Calculated properties

Q: What does AM05 give for the point defect Sb_Ga× (next to 2 As and 2 Sb) in In2Ga2As3Sb [Pmm2] (32 atoms/cell)?
A: The calculated gap between filled and empty levels is 0.072 eV.